Calculated properties

DFT (PBEsol) gives Te substituting for As (next to 2 Ga and 2 In) in InGa3PAs3 (Pm) (1 in 12) (remark: doubtful) a substitution energy of 0.82 eV.